Calculated properties

| Crystal | Symmetry | Case | Functional | Remark | Result |
|---|---|---|---|---|---|
| IrSi | Pnma, no. 62 | diffusion of interstitial C, along [001], the fastest diffusion direction, p(CH₄) = p(H₂) = 1 bar, assuming a dilute solution and no compound formation | RPBE + harmonic transition-state theory on rescaled r²SCAN geometries and vibrations | not checked against measurements | log₁₀ of the permeability Φ (atoms m⁻¹ s⁻¹) at 100 °C -37.3; log₁₀ of the permeability Φ (atoms m⁻¹ s⁻¹) at 400 °C -8.3; log₁₀ of the permeability Φ (atoms m⁻¹ s⁻¹) at 800 °C 5.4 |
| Ru | Fm3̄m, no. 225 | O interstitial at the (111) CTB | r²SCAN | not checked against measurements | E_seg at the most favorable fault site, negative for attraction to the fault 0.169 eV; minimum segregation energy among sites near the fault, negative if attractive 0.049 eV |
| an isolated pair of neutral Li and Co atoms | - | lowest electronic state found, head-on collision, by centre-of-mass energy | scalar-relativistic Hartree-Fock | not checked against measurements | r_min(E = 3 eV) 1.688 angstrom; r_min(E = 10 eV) 1.150 angstrom; r_min(E = 30 eV) 0.863 angstrom; r_min(E = 100 eV) 0.616 angstrom; r_min(E = 300 eV) 0.4179 angstrom; r_min(E = 1000 eV) 0.2604 angstrom |
| gas-phase reaction SiMe3(OMe) → SiMe2(OMe) + Me | - | - | ωB97M(2)//PBE0-D3(BJ) | - | ΔH_diss(298 K) of the bond 396.2 kJ/mol |
| gaseous SiBr2I | - | name: dibromoiodosilyl radical | binary-encounter-Bethe (BEB) theory on Hartree-Fock orbitals with an ωB97M-V threshold | not checked against measurements | total electron-impact ionization cross section at 70 eV 15.5 Å²; total electron-impact ionization cross section at 100 eV 14.4 Å²; total electron-impact ionization cross section at 200 eV 10.6 Å²; total electron-impact ionization cross section at 500 eV 5.83 Å²; total electron-impact ionization cross section at 1000 eV 3.44 Å² |
| β-Si₃N₄(0001) with 6.0 NH₂/nm² and 6.0 NH/nm² | - | band of the antisymmetric N-H stretch of weakly hydrogen-bonded NH2 bonded to Si (one mode per cell) at the reacting site before the step N-H* + SiH2I2 → N-SiH2I* + HI, 1.5 nm² surface cell | r²SCAN+rVV10 | such values missed their lab check in r2SCAN+rVV10; rough for a hydrogen-bonded group | ν_anh (Morse estimate) 3442 cm^-1 |
| amorphous-phase Ga₂O₃ | - | O atom (neighbours Ga at 1.88 Å (which has 5 O), Ga at 1.89 Å (5 O), Ga at 1.91 Å (5 O)), defect-free, melt-quenched sample 4, broadened by 1 eV, energy scale aligned to the experimental peak of ZnO | r²SCAN with half a core hole | not checked against measurements; a learned potential made the glass | oxygen K-edge photoabsorption cross section at peak 1 of 3 1.01 Mb; O K-edge XAS peak cross-section (peak 2 of 3) 1.24 Mb; O K-edge XAS peak height (absolute cross section, 3rd of 3 peaks) 0.52 Mb |
| gas-phase negative-ion formation process NiO + e⁻ → O + Ni⁻ | - | - | PBE0-D3(BJ)//ωB97X-D3(BJ) | not checked against measurements; the double hybrid and the other functionals disagree | thermochemical threshold at 0 K 2.57 eV |
| clean W(110) | - | bis(cyclopentadienyl)dihydridomolybdenum adsorbed on a full inhibitor layer of acetic acid (bound by AcOH → C2H3O2* + ½ H2; 7.4 per nm²), surface cell area 1.48 nm² | r²SCAN+rVV10 | not checked against measurements | ΔE_ads for the molecularly adsorbed state (negative = stable) -0.51 eV |
| bulk LaF3 | P-3c1 | etch reaction LaF3(s) + Hacnac(g) → LaF2(acnac)(g) + HF(g) (acnac = 4-iminopent-2-en-2-olate) | HSE06-D3(BJ)//r²SCAN+rVV10 | only r2SCAN+rVV10 has a lab check's verdict | ΔE_overall per atom removed 4.32 eV |
| a-In–Ga–Zn–O with cation ratio In:Ga:Zn = 5:1:6 | - | Zn atom (with a share of the trapped electrons; neighbours O at 1.98, 1.98 and 1.99 Å; nearest metal In at 2.61 Å; 4.49 Å from the defect) at an O vacancy holding one H (charge -1; as H on metal; the missing O was bonded to 1 In, 1 Ga and 1 Zn; nearest metals Ga at 1.6 Å, In at 2.2 Å, Zn at 2.9 Å, In at 3.3 Å and In at 3.5 Å) | r²SCAN | not checked against measurements; a learned potential made the glass; it may ionize in a larger cell; metals trap two of the electrons, and in HSE06 such forms are almost never as stable as charge +1; without the cell's charged background, about 0.2 eV higher per unit of positive charge; with the core hole its sign may differ | initial-state ΔBE(Zn 1s) vs. the Zn mean in the defect-free film 0.22 eV; initial-state contribution to the Zn 1s binding energy shift, referenced to the same atom with no defect present 0.49 eV |
| EtCpH adsorbed on Si-terminated NiSi2(111) | - | EtCpH: 1-ethylcyclopentadiene | r²SCAN+rVV10//rev-vdW-DF2 | the same calculation in rev-vdW-DF2 missed its lab check on binding energies | harmonic ΔG_ads at 200 °C, 10 Pa -0.16 eV; harmonic ΔG_ads at 300 °C, 10 Pa 0.13 eV; harmonic ΔG_ads at 400 °C, 10 Pa 0.43 eV |